First-principles data

DFT-r2SCAN run on Na2C2O4N8·3H2O (C2) (remark: signs depend on the cell's orientation) finished: piezo constant e14 = 0.05 C/m², piezo constant e16 = -0.07 C/m², piezo constant e21 = -0.13 C/m², piezo constant e22 = 0.02 C/m², piezo constant e23 = 0.02 C/m², piezo constant e25 = 0.07 C/m²
DFT-r2SCAN run on Li2TaNbO6 (R3) finished: mean linear expansion coefficient α at 1000 K = 14.9 ×10⁻⁶ K⁻¹